Simulation summary

Within PBEsol ΔSCF on r2SCAN+rVV10 geometries, a surface Ga atom (bonded to 3 O, and to C of the adsorbate; 1.0 Å below the adsorbate-free surface's top heavy atom) beside reacted GaMe3 (split into C2H6Ga (on O) and CH3 (on Ga)) on amorphous InGaZnO4 with a surface OH density of 6.9 nm⁻² (0.86 nm⁻² coverage) (remark: its lab check passed, but had no case like this; one small patch, and a learned potential made the glass; the surface is metastable, as it has a lower form; other products may be lower) is found to have an EB(Ga 2p3/2) − EB(substrate Ga 2p3/2) of 0.07 eV.
An O atom (bonded to 2 Ga and 2 Zn; 2.99 Å from the defect) at an O vacancy (charge 0; the missing O was bonded to 2 In and 2 Zn; nearest metals In at 1.7 Å, In at 2.2 Å, Zn at 2.2 Å, Zn at 2.6 Å and In at 3.4 Å) in amorphous In-Ga-Zn-O (In:Ga:Zn = 4:2:3) was studied in HSE06 on r2SCAN geometries (remark: such values missed their lab check; a learned potential made the glass), where its ¹⁷O quadrupolar coupling constant C_Q equals 2.98 MHz.
Within rev-vdW-DF2 on r2SCAN+rVV10 geometries, the reaction Si-O + HF → Si-F + H-O of one molecule with one Si-O bond in amorphous SiO2 (densified) (one scissile bond of 1.65 Å selected for a low-lying transition state, with 4 O around the target Si and 2 Si around the leaving O, whose other bond is at 124° to it) (remark: the same calculation in r2SCAN+rVV10 missed its lab check on reaction energies; the glass is a bond-switching model) is found to have an overall reaction energy from the free gas molecule and guest-free glass to the product (negative if downhill) of -0.89 eV.
Ag grown pseudomorphically on Ru(0001) was studied in r2SCAN+rVV10, where its biaxial misfit strain relative to the film's own fcc (111) plane (tensile positive) equals -6.5 %.
Tris(dimethylamino)silane adsorbed on a full inhibitor layer of (dimethylamino)trimethylsilane (bound by SiMe3(NMe2) → SiC5H14N* + ½ H2; 1.9 per nm²) on bare Ru(0001) slab (1.57 nm² supercell) was studied in r2SCAN+rVV10 (remark: not checked against measurements), where its E_ads of the molecule (negative = bound) equals -0.58 eV.
gaseous CH3NHCCH (10 Pa in 100 Pa of N2) was studied in unimolecular rate theory on CCSD(T)//PBE0-D3(BJ) (remark: the same calculation in ωB97M-V missed its lab check on main-group rates; faster routes may be missing), where its upper bound on the total one-step unimolecular decomposition rate constant, as log10(k/s⁻¹), at 100 °C equals -21.1, its upper bound on the total one-step unimolecular decomposition rate constant, as log10(k/s⁻¹), at 200 °C equals -13.0, its upper bound on the total one-step unimolecular decomposition rate constant, as log10(k/s⁻¹), at 300 °C equals -8.0, its upper bound on the total one-step unimolecular decomposition rate constant, as log10(k/s⁻¹), at 400 °C equals -4.5 and its temperature at which the upper bound on the total single-step unimolecular decomposition rate constant reaches 0.01 s⁻¹ equals 505 °C.
An In atom (neighbours O at 2.06, 2.07, 2.09, 2.33 and 2.40 Å; nearest metal Ga at 3.06 Å; 2.02 Å from the defect) at an O vacancy (charge +1; the missing O was bonded to 1 In and 2 Ga; nearest metals Ga at 1.8 Å, Ga at 1.9 Å, In at 2.0 Å, Ga at 3.0 Å and Ga at 3.3 Å) in amorphous In-Ga oxide (In:Ga = 1:2) was studied in LAK on r2SCAN geometries (remark: a learned potential made the glass; this form is never the stable one in HSE06), where its s-projected atomic spin population (PAW sphere) equals 0.024 electrons, its atomic p spin population (PAW sphere) equals 0.015 electrons and its d component of the site-projected spin magnetisation (PAW sphere) equals 0.005 electrons.
antifluorite Ir2P was studied in TASK (remark: not checked against measurements; the lattice has imaginary phonons at 295 K in one or more functionals), where its ρ₀λ product (constant mean free path approximation) equals 9.16 ×10⁻¹⁶ Ω m².
Within r2SCAN meta-GGA, Cl substituting for Ni at the coincidence interface of Pnma NiSi(010) with Ta-terminated WC-type TaN(0001) (lowest-energy site, one solute atom per 1.42 nm², 5:19 surface unit cell match, twist angle 7.4°, TaN strain 3.5% and -3%) (remark: an idealized interface, with no sites tried inside the TaN) is found to have a shortest Cl-Ta distance from the solute of 2.36 angstrom, a shortest Cl-Ni distance from the solute of 2.50 angstrom, a shortest Cl-Si distance from the solute of 2.78 angstrom, a shortest Cl-N distance from the solute of 3.08 angstrom, a Bader partial charge of the Cl impurity atom of -0.79 e and a Voronoi polyhedral volume of the Cl solute atom of 15.1 Å³.
Li at an interstitial site in monoclinic HfO2 (charge 0, spin 1/2, about C1 symmetry, nucleus: Hf with 7 O at 2.05 to 2.26 Å, 5.62 Å from the atom with the most spin) was studied in PBEsol on HSE06 geometries (remark: this charge is never the stable one), where its Voronoi atomic spin population ρ equals 0.014 electrons.
An Er substitutional on Zn in ordered inverse spinel SnZn2O4 (space group P4_122, no. 91) (Wyckoff position 4c, coordinated by 4 O at an average distance of 1.99 Å) was studied in DD-RSH-CAM + a hydrogenic model with r2SCAN's band mass (remark: the host's gap may be too wide; this method missed its lab check; 4f levels left out), where its (+/0) charge transition level above the VBM equals 4.75 eV and its donor ionization energy (+/0) equals 0.03 eV.
CH3CH(CH2)NCHCNC(CH2)CH3(ads) → CH3C(CH2)NCCHN(ads) + CH3CHCH2(ads) on δ-Ni2Si(100) with Ni termination, axes b < a < c was studied in RPBE//rev-vdW-DF2 (remark: not checked against measurements), where its reaction energy at infinite separation of the adsorbed species equals -0.77 eV.
Within transition-state theory on RPBE//r2SCAN+rVV10, the reaction AsH3(g) + H* → AsH2* + H2(g) (exchange with a surface group; the two bonds swap partners) at a surface Si atom at a step's edge on H-terminated Si(001)-(2×1) stepped surface whose SB step edges are not rebonded (4.73 nm² surface cell) (remark: not checked against measurements) is found to have a decadic logarithm of the rate per available site in 1/s, from the gas phase over the barrier, at 1 Torr and 400 °C of -14.0, a decadic logarithm of the rate per available site in 1/s, from the gas phase over the barrier, at 1 Torr and 600 °C of -10.1, a decadic logarithm of the rate per available site in 1/s, from the gas phase over the barrier, at 1 Torr and 800 °C of -7.5 and a decadic logarithm of the rate per available site in 1/s, from the gas phase over the barrier, at 1 Torr and 1000 °C of -5.8.
Within harmonic transition-state theory on optB88-vdW//rev-vdW-DF2, the elementary step TaCl5* + AlCl2* → TaCl4* + AlCl3* on Al-terminated Al3Ta(110) (remark: the same calculation in rev-vdW-DF2 missed its lab check on barriers) is found to have a log10 of the forward rate constant in site⁻¹ s⁻¹ at 200 °C and unit coverages of 11.3, a log10 of the forward rate constant in site⁻¹ s⁻¹ at 300 °C and unit coverages of 11.4 and a log10 of the forward rate constant in site⁻¹ s⁻¹ at 400 °C and unit coverages of 11.5.
Within r2SCAN meta-GGA, an In atom (bonded to 6 O; 3.55 Å from the defect) at an O vacancy holding one H (charge -1; as H on metal; the missing O was bonded to 2 In, 1 Ga and 1 Zn; nearest metals Zn at 1.9 Å, Ga at 2.0 Å, In at 2.1 Å, In at 2.4 Å and Ga at 3.4 Å) in amorphous In-Ga-Zn oxide (In:Ga:Zn = 3:1:2) (remark: such values missed their lab check, which had only other elements; a learned potential made the glass; it may ionize in a larger cell; metals trap two of the electrons, and in HSE06 such forms are almost never as stable as charge +1) is found to have a ¹¹⁵In C_Q of 195 MHz and a quadrupolar asymmetry of 0.06.
Within B3LYP-D4/C-PCM with no outer waters, [Mg(OH)(H2O)5]⁺ dissolved in water (geometry: octahedral, multiplicity: 1) is found to have a largest harmonic wavenumber of 3842 cm⁻¹.
The reaction SiMe3(NEt2) → SiMe3* + NEt2* (SiMe3(NEt2) = (diethylamino)trimethylsilane) on bare W(110) slab (1.13 nm² slab cell, gas phase at 10 Pa) was studied in transition-state theory on r2SCAN+rVV10 (remark: this method missed its lab check on sticking probabilities; with estimated vibrations), where its log₁₀ of the Arrhenius prefactor for the surface reaction starting from the adsorbed state, in s⁻¹, at 250 °C equals 10.6 and its common logarithm of the forward reaction rate coefficient (per second, from the adsorbed state) at 250 °C equals 5.2.
Within r2SCAN+rVV10, the reaction N-H* + MoO2Cl2 → N-MoO2Cl* + HCl at a full inhibitor layer of HCOOH (bound by HCOOH + NH2* → CHO2* + NH3; 4.3 per nm²) on amorphous Si3N4 with surface densities of 4.3 NH2 and 4.3 NH per nm² (1.16 nm² supercell) (remark: not checked against measurements; its edge-sharing tetrahedra may be unusually reactive; one patch of a glass that a learned potential made; the separated products may be too high; the slab has a lower form) is found to have a ΔE_rxn (separated reactants → separated products) of -0.03 eV.
monoclinic P21/c ZrO2 co-doped with Al (12.5%) and W (6.25%) on the cation sublattice (unstressed, disorder represented by a single Zr26Al4W2O64 quasirandom cell) was studied in r2SCAN+rVV10, where its ECN(O) equals 3.0 and its mean bond length at O sites equals 2.074 angstrom.
Within PBE0-D3(BJ)/SMD//B3LYP-D4, HF attack on a Si(OSiH3)F2-OSiH3 cluster representing SiO2 with Si–O bond rupture in aqueous medium (plus 4 explicit H2O, etchant conc. 1 M, proceeding associatively) (remark: this method missed its lab check) is found to have a G_rel of the 4th TS (Si–O bond-breaking step, 25 °C, separated reactants as reference) of 46.7 kJ/mol and a Gibbs free energy change from the separated reactants to the product complex at 25 °C of 29.6 kJ/mol.
Within scalar-relativistic ωB97M-V, an isolated pair of neutral Cu and Ga atoms (lowest electronic state found, relative to the separate atoms) (remark: not checked against measurements) is found to have a pair potential V(r) at r = 1.2 Å of 36.26 eV, a pair potential V(r) at r = 1.3 Å of 22.26 eV, a pair potential V(r) at r = 1.4 Å of 13.48 eV, a pair potential V(r) at r = 1.5 Å of 7.799 eV, a pair potential V(r) at r = 1.6 Å of 4.136 eV and a pair potential V(r) at r = 1.8 Å of 0.221 eV.
a stack of α-In2Se3-type In2S3 (fourfold side down), α-In2Se3-type In2S3 (fourfold side up) and α-In2Se3-type In2S3 (fourfold side down) (bottom to top) in AbBcA BcAaB AbBcA stacking (anion positions in capital letters, lowest atomic plane first) was studied in optB86b-vdW (remark: not checked against measurements), where its out-of-plane distance between the interfacial atomic planes of layers 1 and 2 from the bottom equals 2.846 angstrom and its out-of-plane distance between the interfacial atomic planes of layers 2 and 3 from the bottom equals 3.004 angstrom.
Within HSE06 on r2SCAN+rVV10 geometries, an unsupported 8-cation-layer ZrO2 (011) slab cleaved from the monoclinic P21/c phase (+3% equibiaxial strain, adsorbate-free) (remark: not checked against measurements) is found to have a surface energy γ (mean of both faces, relative to the equally strained crystal) of 1.35 J/m², a total energy referenced to the zero-strain bulk monoclinic phase (space group P21/c) of 477.0 meV per cation, a bulk energy change from the unstrained monoclinic (P21/c) phase to the parent crystal at the slab's strain of 53.0 meV per cation and a magnitude of the vacuum-level offset between the two faces of 0.00 eV.
Ni at an interstitial site in 3C-SiC (space group F-43m, no. 216) (best-case growth conditions for incorporation, μ_Ni = -0.49 eV with the elemental standard state as zero) was studied in r2SCAN with HSE06 band edges (remark: a lower state may be missing; not checked against measurements), where its defect formation energy ΔHD,q (q = +2, EF = EV) equals 3.34 eV, its defect formation energy ΔHD,q (q = +1, EF = EV) equals 3.52 eV, its defect formation energy ΔHD,q (q = 0, EF = EV) equals 4.21 eV and its defect formation energy E^f for a mid-gap Fermi level equals 4.21 eV.